Computed values

formula & case & functional & remark & result \\
\hline
interstitial H in amorphous In-Sn-O with an In/Sn atomic ratio of 5/1 & structure 3, 155 atoms per cell & HSE06 (relaxed in HSE06) & a learned potential made the glass; the activation energy is too high, to judge by measurements on In-Ga-Zn oxides & effective long-range hopping barrier with the deepest site as energy zero, charge +1 1.40 eV \\
O vacancy in amorphous In–Zn–O with a cation ratio In:Zn of 1:3 & structure 5, 153 atoms per cell & HISS & a learned potential made the glass; not checked against measurements & effective long-range hopping barrier with the deepest site as energy zero, charge +2 1.58 eV \\
amorphous indium gallium zinc oxide (In:Ga:Zn = 2:1:1 in atomic ratio) with interstitial hydrogen & structure 7, 171 atoms per cell & HISS & a learned potential made the glass; the activation energy is too high, to judge by measurements & effective long-range hopping barrier with the deepest site as energy zero, charge +1 1.15 eV \\
an O vacancy in amorphous Ga-Zn oxide (Ga:Zn = 5:1) & 174-atom sample no. 4 & r2SCAN & a learned potential made the glass; not checked against measurements; corrected for the glass's own relaxation & effective long-range hopping barrier with the deepest site as energy zero, charge +2 1.59 eV \\
interstitial H in amorphous In-Ti-O with an In/Ti atomic ratio of 5/1 & structure 1, 155 atoms per cell & r2SCAN & a learned potential made the glass; the activation energy is too high, to judge by measurements on In-Ga-Zn oxides & effective long-range hopping barrier with the deepest site as energy zero, charge +1 1.36 eV \\
amorphous indium tin zinc oxide (In:Sn:Zn = 3:1:2 in atomic ratio) with interstitial hydrogen & mean across samples & HISS & a learned potential made the glass; the activation energy is too high, to judge by measurements on In-Ga-Zn oxides & effective long-range hopping barrier with the deepest site as energy zero, charge +1 1.24 eV \\
interstitial H in amorphous In-Hf oxide (In:Hf = 5:1) & 155-atom sample no. 1 & HSE06 (relaxed in HSE06) & a learned potential made the glass; the activation energy is too high, to judge by measurements on In-Ga-Zn oxides & effective long-range hopping barrier with the deepest site as energy zero, charge +1 1.44 eV \\
H_i in amorphous SnO2 & structure 4, 156 atoms per cell & HSE06 (relaxed in HSE06) & a learned potential made the glass; the activation energy is too high, to judge by measurements on In-Ga-Zn oxides & effective long-range hopping barrier with the deepest site as energy zero, charge +1 1.18 eV \\